Calculated properties

r²SCAN run on melt-quenched amorphous InGaZnO₄ (quench rate 270 K/ps), 24 Ga atoms, quenched, defect-free, sample ID 4 (remark: not checked against measurements; a learned potential made the glass) finished: standard deviation of the initial-state Ga 1s core-level shift across atoms = 0.20 eV, minimum initial-state ΔBE(Ga 1s) referenced to the average BE = -0.32 eV, maximum ΔEB(Ga 1s) (initial-state, relative to the atoms' mean) = 0.59 eV